Calculated properties

We ran LDA on La2Ni2In (P4/mbm) and found that its density of states within about 0.2 eV of the Fermi level is 0.687 states/eV per atom.

We ran PET-OMat-S (machine-learned potential) on the Pb_In defect (next to 1 As and 3 P) in In2Ga4PAs5 (P3m1) (1 of 8 replaced) and found that its substitution energy is 1.23 eV.

We ran MS1 on a (001) slab of Rh5Pt4 (I4/mmm) (7.7-Å-thick slab) and found that its work function is 5.36 eV.

When a (11-20) slab of InAl4As4Sb (R3m) (4.1-Å-thick slab) is calculated with SG4, the ionization potential is 5.35 eV.

When Sc5CO5 (C2/m) is calculated with r2SCAN, the density of states within about 0.4 eV of the Fermi level is 0.184 states/eV per atom.

When the neutral V_Ir defect in MgIrZn2O6 (R3) (pure-element reservoirs, 40-atom supercell) is calculated with PBEsol, the formation energy is 7.37 eV.

When Fe5Ni4Ir2Ga (P1) is calculated with PET-OMat-S (machine-learned potential), the transverse speed of sound in a polycrystal is 2.549 km/s and the elastic Debye temperature is 369.4 K.

When the (010) surface of Ti2W (P21/m) (8.9 Å film) is calculated with HSE06, the work function is 4.32 eV.

We ran LDA on a (001) slab of arsenopyrite-type FeAsSe (10.8-Å-thick slab) (remark: doubtful: it includes the strain energy of another functional's geometry) and found that its surface energy is 1.30 J/m2.

We ran PBEsol on Cs3TlCd2Ti2O8 (P-4) (remark: doubtful) and found that its hole mass (harmonic mean over directions) is 1.890 m_e.

When PoSe (P4/mmm) is calculated with PET-MAD-S 1.6 (machine-learned potential), the volume is 29.7 Å³/atom.

We ran PET-OMat-S (machine-learned potential) on Ga2Al3P2Sb3 (Cm) and found that its volume is 26.1 Å³/atom.

When a sheet of WMoS4 (Cmm2) (2 layers) is calculated with rVV10, the cleavage energy is 0.45 J/m2.

We ran WC on a (100) slab of ZnO (I4/m) (8.2-Å-thick slab) and found that its electron affinity is 4.20 eV. When ZnO (P63mc) is measured, the electron affinity is 4.3 eV.

When the Pd_Ag defect in PtAgCu2 (P4/mmm) (1 of 8 replaced) is calculated with PBEsol, the density of states within about 0.4 eV of the Fermi level is 0.457 states/eV per atom.

When Hf4Ni4BiSb3 (Fmm2) is calculated with rVV10, the volume is 21.9 Å³/atom.

When PdFeCl4 (I-4) is calculated with r2SCAN (remark: doubtful), the lattice constant a is 6.981 Å.

When a (10-11) slab of Ir3Cu2 (R-3m) (9.2-Å-thick slab) is calculated with r2SCAN+SOC (remark: doubtful: it includes the strain energy of another functional's geometry), the surface energy is 2.56 J/m2.

When the (100) surface of Ga5P4Sb (I-4) (8.8 Å film) is calculated with r2SCAN, the calculated band gap is 1.29 eV.

We ran PBEsol on the neutral P_As defect in Al6P3AsSb2 (P3m1) (pure-element reservoirs, 48-atom supercell) and found that its formation energy is -0.20 eV.

When Ta4GaC3 (P63/mmc) is calculated with r2SCAN+D3(BJ), the density of states within about 0.4 eV of the Fermi level is 0.291 states/eV per atom.

When the neutral V_Si defect (site 2 of 2) in ordered Ge0.8Si0.2 (Cm) (50-atom simulation cell, Ge-rich chemical potentials) is calculated with MACE-MPA-0 (machine-learned potential), the formation energy is 1.83 eV.

We ran EAM (force field) on CoNiCuAl2 (P3m1) and found that its shear modulus (Hill average) is 21.00 GPa, its Young's modulus (Hill average) is 59.02 GPa, its elastic constant C11 is 131.6 GPa, its elastic constant C12 is 104.8 GPa, its elastic constant C13 is 71.47 GPa and its elastic constant C33 is 175.5 GPa.

When a (001) slab of ordered SrSe0.8Te0.2 (I4/m) (6.3-Å-thick slab) is calculated with r2SCAN+D3(BJ), the calculated smallest direct gap is 2.843 eV.